Simulation summary

ZrNb3C3 [R3m] was studied in r2SCAN+SOC (remark: doubtful: it includes the strain energy of another functional's geometry), where its formation energy equals -0.7 eV/atom.

a LaAuO(1 0 1) slab [P4/nmm, #129] (3.5 Å thick film) was studied in HSE06, where its surface energy per unit area equals 0.6 J/m².

A substitutional cobalt impurity at the germanium site (4-fold site) in germanium(IV) nitride (Ge$_{3}$N$_{4}$) [I4$_{1}$/amd, #141] (1 in every 12 substituted) was studied in mBJ, where its total magnetic moment per cell equals 1 Bohr magnetons and its maximum site-projected spin moment equals 1.847 Bohr magnetons.

Within r2SCAN, Ba$_{6}$Pt$_{2}$PdAu [R3, #146] is found to have a lattice constant a of 7.908 Å and a length of lattice vector c of 22.43 Å.